First-principles data

Zn<sub>5</sub>S<sub>3</sub>Te<sub>2</sub> [R3m] was studied in PBEsol+D3, where its mean electron mass equals 0.11 electron masses.

Within DFT-PBEsol, Al<sub>4</sub>GaIn<sub>3</sub>O<sub>12</sub> [R3] (at p = 5 GPa) is found to have a mean electron mass of 0.31 electron masses.

Within DFT-PBE, TaHf<sub>2</sub>ScO<sub>8</sub> [I-4] is found to have a mean electron mass of 1.75 electron masses.

SnMgO<sub>2</sub> [P4mm] was studied in PBE+D3(BJ), where its mean electron mass equals 0.50 electron masses.

Within rev-vdW-DF2, Mo<sub>3</sub>WS<sub>8</sub> [Pmm2] (remark: doubtful) is found to have a mean electron mass of 0.71 electron masses.

TiSiC<sub>2</sub> [P6<sub>3</sub>mc] was studied in DFT-PBE, where its mean electron mass equals 0.38 electron masses.

Zn<sub>7</sub>CdTe<sub>8</sub> [R3m] (+2% biaxial strain parallel to (0001)) was studied in DFT-r2SCAN, where its mean electron mass equals 0.10 electron masses.

Within DFT-PBE, Ge5Si11 [Pm] (-1% biaxial strain in the (001) plane) is found to have a mean electron mass of 0.27 electron masses.

InScN<sub>2</sub> [Cm] was studied in DFT-PBE, where its mean electron mass equals 0.26 electron masses.

Within DFT-PBE, HfFe<sub>2</sub>BaO<sub>6</sub> [R3] (ε<sub>biax</sub> = +2% in the (10-10) plane, all other strains zero) (remark: doubtful) is found to have a mean electron mass of 4.61 electron masses.

Within DFT-PBEsol, GaAlO<sub>3</sub> [R3c] (uniaxial [0001] strain of +1%) is found to have a mean electron mass of 0.33 electron masses.

Bi<sub>3</sub>As<sub>5</sub>O<sub>12</sub> [P1] was studied in DFT (LDA), where its mean electron mass equals 1.04 electron masses.

Within DFT-PBE, CrWO<sub>6</sub> [Cmm2] (remark: doubtful) is found to have a mean electron mass of 1.02 electron masses.

Within GLLB-SC, Ga<sub>2</sub>PAs [Cm] (ε<sub>biax</sub> = -3% in the (100) plane, all other strains zero) is found to have a mean electron mass of 0.36 electron masses.

Within WC, vacancy-ordered double perovskite PtCs<sub>2</sub>Cl<sub>6</sub> is found to have a mean electron mass of 0.86 electron masses.

realgar (AsS) (+3.6% shear deformation between [010] and [001]) was studied in r²SCAN+D3(BJ), where its mean electron mass equals 0.82 electron masses.

Within DFT-PBE, SnSi5C6 [P3m1] (+3% uniaxial strain along [11-20]) is found to have a mean electron mass of 0.39 electron masses.

Hf<sub>2</sub>Li<sub>2</sub>O<sub>5</sub> [P4/mmm] was studied in revTPSS, where its mean electron mass equals 0.49 electron masses.

CuLu<sub>3</sub>S<sub>3</sub>Te<sub>2</sub> [P-62m] (ε<sub>biax</sub> = +3% in the (10-10) plane, all other strains zero) was studied in PBEsol+D3, where its mean electron mass equals 0.56 electron masses.

Al<sub>2</sub>GaScN<sub>4</sub> [Pm] was studied in mBJ, where its mean electron mass equals 0.37 electron masses.

MgLi<sub>2</sub>Si<sub>2</sub>O<sub>6</sub> [R-3] was studied in DFT-PBE, where its mean electron mass equals 0.45 electron masses.

Within DFT-PBEsol, Mn<sub>2</sub>Ba<sub>3</sub>O<sub>8</sub> [R-3m] (uniaxial [0001] strain of +1%) is found to have a mean electron mass of 1.64 electron masses.

Within PW91, Ruddlesden-Popper TiSr<sub>2</sub>O<sub>4</sub> (+1% biaxial strain parallel to (110)) (remark: doubtful) is found to have a mean electron mass of 0.62 electron masses.

Within rev-vdW-DF2, Sc<sub>2</sub>Ge<sub>2</sub>Te<sub>5</sub> [P-3m1] is found to have a mean electron mass of 0.46 electron masses.